- rhombohedral potassium barium fluoride (K₂Ba₅F₁₂) [R-3m], compare: mixture: DFT (LDA) calculated Kohn–Sham gap in the local-density approximation (LDA) 5.70 eV